{"formula": "theta-phase CuAl₂, (101)[010] symmetric tilt GB, Ge on Al site", "case": "one solute atom per 0.92 nm²", "xc": "DFT (r2SCAN)", "remark": "not checked against measurements; a lower structure of the clean boundary exists", "segregation energy from a substitutional site in bulk CuAl2 (negative if bound) (most stable site) [eV]": -0.05}